According to r²SCAN on PBEsol geometries, Ru$_{72}$W$_{18}$N$_{10}$ (amorphous) (structure obtained by quenching the liquid) (remark: a learned potential made the glass) has a D(E$_F$) of 0.80 states/(eV atom). At the HSE06 ΔSCF on r²SCAN+rVV10 geometries level, a surface Hf atom (bonded to 4 O, and to O of the adsorbate; 0.9 Å below the adsorbate-free surface's top heavy atom) beside reacted Si(OEt)4 (split into C6H15O3Si (on Hf and O) and C2H5O (on Hf)) on pristine monoclinic HfO$_2$(001) (surface coverage 0.95 nm⁻²) (remark: its lab check passed, but had no case like this; the surface is metastable, as it has a lower form; other products may be lower; less sure for a transition metal in a compound) shows a Hf 4f7/2 relative binding energy (substrate line set to zero) of 0.23 eV. According to DFT-r2SCAN, Ti occupying the Ru sublattice at the Σ9 (221)[1$\bar{1}$0] symmetric tilt boundary of CsCl-structured RuAl (solute coverage 1.25 atoms/nm²) has a shortest titanium-ruthenium distance of 2.49 Å, a shortest titanium-aluminum distance of 2.63 Å, a QTAIM (Bader) atomic charge of the Ti solute of 1.27 e and a solute-induced expansion normal to the boundary (relative to the clean boundary) of 0.03 Å. According to r²SCAN on HSE06 geometries, a Ge–Au defect pair (Ge$_{Si}$–Au$_{Si}$) in diamond cubic Si (charge +1, spin 1, about Cs symmetry, nucleus: Au with 3 Si at 2.43 Å and 1 Ge at 2.57 Å, part of the defect and with the most spin) (remark: the ground state is unsure) has a ∫(ρ↑ − ρ↓) dV over the atom's Voronoi cell of 0.325 electrons. According to PBEsol on r²SCAN geometries, substitutional Be on the Ta site in amorphous TaB$_2$ (sample mean, one value per site) (remark: not checked against measurements; a learned potential made the glass; some hops end in hardly any well; only 2 sites gave a value; sites were chosen for an easy hop of the host's atom) has an energy barrier for hopping into an adjacent Ta vacancy of 0.52 eV. According to r²SCAN+rVV10//rev-vdW-DF2, surface decomposition of CH$_3$CH(CH$_3$)NCHCHNC(CH$_2$)CH$_3$* to CH$_3$C(CH$_2$)NCHCHNC(CH$_3$)CH$_3$* + H* on the Al termination of NiAl(100) (remark: not checked against measurements) has a reaction energy E$_{rxn}$, non-interacting separate adsorbates of -0.24 eV. At the r²SCAN-D4/SMD//B3LYP-D4 level, the aqueous cleavage of the Ge-Si bond of GeH2(SiH3)-SiH3 (a cluster model of SiGe) by OH⁻ (6 further explicit waters, etchant at 1 mol/L, direct path with no adduct) (remark: this method missed its lab check) shows a ΔG of the reactant complex vs. separated reactants (25 °C) of 31.6 kJ/mol, an intermediate free energy referenced to the free reactants (bond broken, entering group bonded to the centre, 25 °C) of 108.8 kJ/mol, a ΔG(separated reactants → TS2) at 25 °C (H transfer) of 110.5 kJ/mol and a G$_{rel}$ of the product complex (25 °C, reference: infinitely separated reactants) of 21.7 kJ/mol. At the transition-state theory on PBEsol level, a single Sb adatom at a B step (with a triangular microfacet) of Rh(111) (remark: the same calculation in r2SCAN+rVV10 missed its lab check on barriers) shows a single-path rate of adatom descent at the step via the hopping mechanism at 25 °C of 2.3 s⁻¹, a single-path rate of adatom descent at the step via the hopping mechanism at 100 °C of 570 s⁻¹, a single-path rate of adatom descent at the step via the hopping mechanism at 250 °C of 310000 s⁻¹ and a single-path rate of adatom descent at the step via the hopping mechanism at 400 °C of 1e+07 s⁻¹.